Calculated properties

We ran r2SCAN on a Zn atom (neighbours O at 1.93, 2.06, 2.11 and 2.44 Å; H at 1.71 Å; nearest metal Zn at 2.72 Å; 1.71 Å from the defect) at an O vacancy holding two H (charge 0; as two H on metals; the missing O was bonded to 2 In, 1 Ga and 1 Zn; nearest metals Ga at 2.1 Å, In at 2.2 Å, Zn at 2.3 Å, In at 2.5 Å and Zn at 3.2 Å) in amorphous form of InGaZnO₄ (remark: such values missed their lab check; a learned potential made the glass) and found that its ⁶⁷Zn NQCC (C_Q) is -13.9 MHz and its asymmetry ηQ of the quadrupole coupling tensor is 0.54.
We ran HSE06//r²SCAN+rVV10 on the reaction HBr(g) → HBr(surface, split or whole) on initially bare α-quartz SiO2(0001), closed by siloxane bridges, after adsorbing 1.4 HBr per nm² (1.44 nm² cell) (remark: not checked against measurements; a rebuilt layer, which a real surface needn't reach) and found that its coverage-averaged reaction energy, 0 → this coverage is -0.62 eV and its average reaction energy from 0.7 per nm² to this coverage is -0.61 eV.